Computed values

Crystal, System, Method, Remark, "ΔE_removal at the most favorable site found, with any ligands drawn from the surface [eV]"
fluorinated (0001) surface of wurtzite ZnO (initial bridging F coverage 5.6 nm⁻²) at an adsorbed HF coverage of 1.8 nm⁻², "removal of one surface atom as ZnF2(g), simulation cell with a 1.08 nm² cross-section parallel to the surface", RPBE//r2SCAN+rVV10, "not checked against measurements; a rebuilt layer, which a real surface needn't reach; an upper bound; the polar slab has an unscreened field", 2.37
"H-covered Al(111) at a coverage of 29.0 H atoms/nm², starting from the clean surface", "removal of one surface atom as AlH3(g), simulation cell with a 0.83 nm² cross-section parallel to the surface", r2SCAN+rVV10, "not checked against measurements; a rebuilt layer, which a real surface needn't reach; an upper bound", 2.31
"Si(100)-(2×1), with one H on each dimer atom, after replacing 5.1 H per nm² by Cl", "removal of one surface atom as SiCl4(g), 1.18 nm² cell", rev-vdW-DF2//r2SCAN+rVV10, not checked against measurements; an upper bound, 5.47
"AlN(10-10), with one F on each top Al and one H on each top N, after adsorbing 1.1 HF per nm²", "removal of one surface atom as NH3(g), simulation cell with a 0.93 nm² cross-section parallel to the surface", r2SCAN+rVV10, not checked against measurements; an upper bound, 2.46
"monoclinic HfO₂(-111) bearing 2.3 terminal and 2.3 bridging OH groups per nm², after uptake of 4.6 HF per nm²", "removal of one surface atom as H2O(g), simulation cell with a 1.31 nm² cross-section parallel to the surface", rev-vdW-DF2//r2SCAN+rVV10, "not checked against measurements; a rebuilt layer, which a real surface needn't reach; an upper bound", 1.18
"Si0.5Ge0.5(100)-(2×1), with one H on each dimer atom, after replacing 1.6 H per nm² by I", "removal of one surface atom as GeI(g), 1.23 nm² cell", rev-vdW-DF2//r2SCAN+rVV10, not checked against measurements; an upper bound; one random arrangement of the alloy, 4.78
initially clean monoclinic ZrO₂(-111) with 5.3 HBr per nm² adsorbed, "removal of one surface atom as H2O(g), simulation cell with a 1.33 nm² cross-section parallel to the surface", HSE06//r2SCAN+rVV10, "not checked against measurements; a rebuilt layer, which a real surface needn't reach; an upper bound", 1.14
"rearranged form of bare β-Ga2O3(010), after adsorbing 2.9 HBr per nm²", "removal of one surface atom as H2O(g), 1.37 nm² cell", HSE06//r2SCAN+rVV10, not checked against measurements; an upper bound, 1.92
"initially bare InP(110), after adsorbing 16.3 Cl per nm²", "removal of one surface atom as InCl3(g), 1.47 nm² cell", r2SCAN+rVV10, "not checked against measurements; a rebuilt layer, which a real surface needn't reach; an upper bound", 2.01
"rearranged form of hydroxylated hexagonal La2O3(0001), with OH, after replacing 7.5 OH per nm² by Cl", "removal of one surface atom as LaCl3(g), 1.20 nm² cell", RPBE//r2SCAN+rVV10, "not checked against measurements; a rebuilt layer, which a real surface needn't reach; an upper bound", 2.31
"F/Ge(100), coverage 6.3 F nm⁻², adsorbed on the clean p(2×2) buckled-dimer reconstruction", "removal of one surface atom as GeF4(g), simulation cell with a 1.28 nm² cross-section parallel to the surface", r2SCAN+rVV10, not checked against measurements; an upper bound, 3.77
"F-covered Mo(110) at a coverage of 21.5 F atoms/nm², starting from the clean surface", "removal of one surface atom as MoF5(g), simulation cell with a 0.84 nm² cross-section parallel to the surface", r2SCAN+rVV10, "not checked against measurements; a rebuilt layer, which a real surface needn't reach; an upper bound", 0.88
"monolayer MoS2, after adsorbing 11.5 F per nm²", "removal of one surface atom as SF4(g), 1.40 nm² cell", RPBE//r2SCAN+rVV10, "not checked against measurements; a rebuilt layer, which a real surface needn't reach; an upper bound; its electronic state is in doubt", 8.96
rearranged OH-terminated amorphous InGaZnO₄ after adsorption of 5.2 HF/nm², "removal of one surface atom as GaF3(g), simulation cell with a 1.16 nm² cross-section parallel to the surface", HSE06//r2SCAN+rVV10, "not checked against measurements; a rebuilt layer, which a real surface needn't reach; an upper bound; one patch of a glass that a learned potential made", 4.01
"initially bare CoSi2(111), ending in a Si-Co-Si trilayer, after adsorbing 3.6 F per nm²", "removal of one surface atom as SiF4(g), 1.10 nm² cell", RPBE//r2SCAN+rVV10, not checked against measurements; an upper bound, -0.20
"H-covered Cu(110) at a coverage of 16.7 H atoms/nm², starting from the clean surface", "removal of one surface atom as CuH(g), simulation cell with a 0.72 nm² cross-section parallel to the surface", RPBE//r2SCAN+rVV10, "not checked against measurements; a rebuilt layer, which a real surface needn't reach; an upper bound", 2.26
"hydroxylated bixbyite In2O3(111), with 3.4 bridging OH per nm², after adsorbing 4.5 HCl per nm²", "removal of one surface atom as H2O(g), 1.78 nm² cell", r2SCAN+rVV10, "not checked against measurements; a rebuilt layer, which a real surface needn't reach; an upper bound", 0.86
"Ru(0001), with a quarter layer of O in hcp hollows (2×2), after adsorbing 11.9 F per nm²", "removal of one surface atom as RuOF4(g), 1.01 nm² cell", r2SCAN+rVV10, "not checked against measurements; a rebuilt layer, which a real surface needn't reach; an upper bound", 3.18
restructured amorphous Si₃N₄ surface bearing NH₂ and NH following uptake of 5.2 HCl per nm², "removal of one surface atom as SiCl4(g), simulation cell with a 1.16 nm² cross-section parallel to the surface", RPBE//r2SCAN+rVV10, "not checked against measurements; a rebuilt layer, which a real surface needn't reach; an upper bound; one patch of a glass that a learned potential made", 2.35
"4H-SiC(0001), with one H on each top Si atom, after adsorbing 24.4 O per nm²", "removal of one surface atom as SiO(g), simulation cell with a 0.98 nm² cross-section parallel to the surface", rev-vdW-DF2//r2SCAN+rVV10, "not checked against measurements; a rebuilt layer, which a real surface needn't reach; an upper bound; on the hexagonally stacked one of this polytype's two terraces", 7.96
"S-covered Ni(111) at a coverage of 4.8 S atoms/nm², starting from the clean surface", "removal of one surface atom as Ni(g), simulation cell with a 0.62 nm² cross-section parallel to the surface", r2SCAN+rVV10, not checked against measurements; an upper bound; its electronic state is in doubt, 6.04
"hydroxylated anatase TiO2(001), with 4.7 terminal OH per nm², after adsorbing 4.7 HCl per nm²", "removal of one surface atom as H2O(g), 1.28 nm² cell", r2SCAN+rVV10, not checked against measurements; an upper bound, 1.38
α-MoO₃(010) following HF adsorption on the bare surface to θ = 5.4 nm⁻², "removal of one surface atom as H2O(g), simulation cell with a 1.29 nm² cross-section parallel to the surface", HSE06//r2SCAN+rVV10, "not checked against measurements; a rebuilt layer, which a real surface needn't reach; an upper bound; the slab may be too thin", 0.84
"NiAl(110) slab, initially bare, with Br surface coverage of 8.7 atoms per square nanometre", "removal of one surface atom as NiBr2(g), simulation cell with a 0.92 nm² cross-section parallel to the surface", rev-vdW-DF2//r2SCAN+rVV10, not checked against measurements; an upper bound, 4.30
"initially bare RuAl(110), after adsorbing 8.0 Cl per nm²", "removal of one surface atom as AlCl3(g), 1.00 nm² cell", rev-vdW-DF2//r2SCAN+rVV10, not checked against measurements; an upper bound; r2SCAN+rVV10's magnetism here may be an artefact, 3.72
"F-covered W(110) at a coverage of 10.6 F atoms/nm², starting from the clean surface", "removal of one surface atom as WF6(g), simulation cell with a 0.85 nm² cross-section parallel to the surface", RPBE//r2SCAN+rVV10, not checked against measurements; an upper bound, 3.64
"Cl-covered cubic TaN(100) at a coverage of 20.8 Cl atoms/nm², starting from the clean surface", "removal of one surface atom as TaCl5(g), simulation cell with a 0.77 nm² cross-section parallel to the surface", r2SCAN+rVV10, "not checked against measurements; a rebuilt layer, which a real surface needn't reach; an upper bound; r2SCAN+rVV10's magnetism here may be an artefact; the slab may be too thin; the starting surface has a lower form", 2.46
surface obtained by adsorbing 9.9 HCl per nm² on bare a-Al₂O₃, "removal of one surface atom as H2O(g), simulation cell with a 1.11 nm² cross-section parallel to the surface", HSE06//r2SCAN+rVV10, "not checked against measurements; a rebuilt layer, which a real surface needn't reach; an upper bound; one patch of a glass that a learned potential made", 0.95
"F-covered Ir(111) at a coverage of 7.9 F atoms/nm², starting from the clean surface", "removal of one surface atom as IrF6(g), simulation cell with a 0.76 nm² cross-section parallel to the surface", rev-vdW-DF2//r2SCAN+rVV10, not checked against measurements; an upper bound, 5.85
"TiN(100) slab, initially bare, with O surface coverage of 5.6 atoms per square nanometre", "removal of one surface atom as TiO2(g), simulation cell with a 0.71 nm² cross-section parallel to the surface", RPBE//r2SCAN+rVV10, "not checked against measurements; a rebuilt layer, which a real surface needn't reach; an upper bound", 8.47
"fluorine-covered rutile SnO₂(110) carrying 4.7 terminally bound and 4.7 bridge-bonded F per nm², onto which 4.7 HF per nm² have been adsorbed", "removal of one surface atom as H2O(g), simulation cell with a 1.29 nm² cross-section parallel to the surface", r2SCAN+rVV10, "not checked against measurements; a rebuilt layer, which a real surface needn't reach; an upper bound; sensitive to the slab's thickness", 1.04
hydroxyl-terminated MgO(111) slab (13.1 bridging OH/nm²) that has adsorbed 2.2 HF/nm², "removal of one surface atom as H2O(g), simulation cell with a 0.92 nm² cross-section parallel to the surface", rev-vdW-DF2//r2SCAN+rVV10, "not checked against measurements; a rebuilt layer, which a real surface needn't reach; an upper bound", 0.58